DFT results

Formula; System; Functional; Remark; Segregation energy relative to the most stable bulk Ru site (negative = bound) [eV]
interstitial C at the asymmetric 53° (12 -10 -2 3)/(-4 -6 10 13) grain boundary in hcp Ru; MLIP stability rank 3/123 (rank 1 most stable), solute coverage 0.77 atoms/nm²; RPBE; not checked against measurements; -1.18